compound; space group; case; functional; remark; result
a Ge dangling bond (backed by two Si and one Ge) near the interface of SiO2 on relaxed Si0.75Ge0.25(001); -; 1.4 Å into the Si0.75Ge0.25 from interface 1, total charge 0, reaction: Ge• + HF → Ge-F + H; HSE06; "one path at one site in one model; the released atom ends up bonded, not free; not checked against measurements"; "energy change from the isolated neutral dangling bond and gaseous HF to the initial state 0.02 eV; saddle-point energy relative to the neutral dangling bond and HF at infinite separation 1.78 eV; final-state energy relative to the isolated neutral dangling bond and gas-phase HF 0.70 eV"
reaction [Ce(C2O4)(H2O)6]²⁺ + C2O4²⁻ ⇌ [Ce(C2O4)2(H2O)5] + H2O in aqueous solution; -; ligand, in any protonation state: oxalate; r2SCAN-D4/SMD//B3LYP-D4 with 12 explicit outer waters; "the same calculation in ωB97M-V/SMD missed its lab check; the method's mean absolute error on like measurements is 2.9 log units"; log₁₀ K_bind (25 °C) 9.1
GaF3 + (CH3)2NNH2 → Ga(CH3N(CH3)NH)F2 + HF (protonolysis, gas phase); -; -; collision-limit rate theory on r2SCAN-D4//ωB97X-D3(BJ); "the same calculation in ωB97M-V missed its lab check on rates; no saddle was found, and the real rate may be far lower; the pair may be trapped as a complex"; "log10 k∞ at 100 °C (upper limit, k∞ in cm³ molecule⁻¹ s⁻¹) -14.4; log10 k∞ at 200 °C (upper limit, k∞ in cm³ molecule⁻¹ s⁻¹) -13.6; log10 k∞ at 300 °C (upper limit, k∞ in cm³ molecule⁻¹ s⁻¹) -13.0; log10 k∞ at 400 °C (upper limit, k∞ in cm³ molecule⁻¹ s⁻¹) -12.6"
gaseous Mg2(tBu)4; -; from the solid, SG P21/c, 4 formula units in the primitive cell; rev-vdW-DF2; -; "μ 3.98 D; mean Mg–C bond distance 2.254 Å; ⟨d(Mg–Mg)⟩ for bridged pairs 2.651 Å"
CHOH adsorbed on Rh(211) precovered with 1.7 (EtCp) per nm²; -; 1.78 nm² cell; rev-vdW-DF2; -; "Bader net charge Q_ads -0.15 e; ΔΦ (after minus before adsorption) 0.05 eV; largest harmonic frequency of the adsorbed species 3184 cm⁻¹"
wurtzite GaN; P63mc; pair made of a beryllium dopant on a gallium site and a manganese dopant on a gallium site (BeGa–MnGa), charge -1, spin 2, about Cs symmetry, nucleus: N with 1 Be at 1.83 Å, 1 Mn at 1.92 Å and 2 Ga at 1.97 Å, 1.92 Å from the atom with the most spin; PBEsol on HSE06 geometries; the sign means little, as η is near 1; CQ(¹⁴N) -1.37 MHz
Si0.75Ge0.25(001) channel strained to Si with HfO2/SiO2 as gate dielectric; -; "Si atom (bonded to 1 H at 1.48 Å, 2 Si at 2.33 Å and 1 Ge at 2.38 Å; bonded to the added H; 1.6 Å into the Si0.75Ge0.25 from the Si0.75Ge0.25/SiO2 interface at the channel's upper face) at a Si vacancy with added 3 H (charge +1; 2.9 Å into the Si0.75Ge0.25 from the Si0.75Ge0.25/SiO2 interface at the channel's upper face) in a stack"; r2SCAN ΔSCF on HSE06 geometries; "atoms' shifts narrowly missed their lab check; one small model of the interface; the alloy is an ordered stand-in; the frozen core made Si's shifts 12% too large in test molecules"; Si 2p core-level shift relative to the same atom in the defect-free structure 0.07 eV
Ta2N; P-31m; Hf migration by the vacancy mechanism, on Ta's site, paired with a vacancy of Ta; r2SCAN; this method missed its lab check; activation energy for diffusion with a frozen-in vacancy concentration 3.69 eV
TiN(111) where the next N layer is entirely NH; -; reaction N-H* + WF6 → N-WF5* + HF (first ligand exchange), periodic surface cell, 0.93 nm²; r2SCAN+rVV10; -; "zero-point energy correction to the activation energy from the adsorbed state 0.00 eV; ΔE_ZPE of the TS with respect to the separated reactants -0.03 eV; zero-point vibrational contribution to ΔE_ads in the pre-reaction state -0.03 eV; ZPE contribution to the overall reaction energy, with reactants and products both at infinite separation -0.11 eV"
cluster of 5 Ni atoms on the bare TiC(100) surface; -; unreacted with the surface; r2SCAN+rVV10; "this method missed its lab check; the program warned about an electronic state"; energy of the heaped or upright form relative to the flat-lying form -0.28 eV
V_O + 2 H near the a-HfO2/a-SiO2 interface; -; 5.5 Å into the a-HfO2 from interface 1; HSE06; "one site in one model; a lower structure may be missing; the passivant doesn't stay bonded at the defect; not checked against measurements"; "total detachment energy of 2 H to free atoms, Fermi level at the valence band edge of amorphous HfO2 11.49 eV; total binding energy with respect to 2 isolated H atoms (positive = stable), Fermi level at the middle of the a-HfO2 band gap 5.94 eV"
amorphous ternary oxide containing indium and gallium in a mole ratio of 1 to 5; -; "O atom (bonded to 2 In and 2 Ga; 3.28 Å from the defect) at an O vacancy (charge +2; the missing O was bonded to 3 Ga; nearest metals Ga at 1.9 Å, Ga at 1.9 Å, Ga at 2.0 Å, Ga at 3.5 Å and Ga at 3.6 Å)"; HSE06 on r2SCAN geometries; "such values missed their lab check; a learned potential made the glass"; C_Q(¹⁷O) 1.27 MHz
aqueous conversion of [TiO(C3H3O4)(H2O)3]⁺ (distorted octahedral, singlet, ligand bound by 2 carboxyl O, protonated at carboxyl O) to [Ti(C3H2O4)(OH)(H2O)3]⁺ (octahedral, singlet, ligand bound by 2 carboxyl O); -; "balanced by liquid water; ligand, in any protonation state: malonate"; PBE0-D3(BJ)/SMD//B3LYP-D4 with no outer waters; not checked against measurements; ΔG° at 25 °C 0.8 kJ/mol
MgO; Fm-3m; Os on Mg's site, charge +3, spin 3/2, about Oh symmetry, nucleus: Os with 6 O at 1.96 to 1.97 Å, part of the defect and with the most spin; DD-PBE0 on HSE06 geometries; -; site spin magnetisation (Voronoi-cell integration) 2.128 electrons
amorphous ternary oxide containing indium and zinc in a mole ratio of 1 to 5; -; Zn atom (bonded to 4 O at 1.97 to 2.00 Å), non-defective cell, melt-quench realization 3; HSE06 on r2SCAN geometries; "such values missed their lab check; a learned potential made the glass"; C_Q(⁶⁷Zn) 5.1 MHz
2D Ge2SSe (SnS prototype), top Ge+S, bottom Ge+Se; -; homogeneous ferroelectric switching, lattice constants fixed, s the path length over all atoms; r2SCAN+rVV10; "not checked against measurements; the gap closes away from the polar form, so it's sensitive to the k-mesh"; "energy at s = 0.23 Å relative to the initial state 136.9 meV per 4-atom cell; energy at s = 0.44 Å relative to the initial state 386.2 meV per 4-atom cell; energy at s = 0.71 Å relative to the initial state 328.0 meV per 4-atom cell; energy at s = 0.9 Å relative to the initial state 307.0 meV per 4-atom cell; energy at s = 1.12 Å relative to the initial state 480.5 meV per 4-atom cell; energy at s = 1.35 Å relative to the initial state 594.6 meV per 4-atom cell"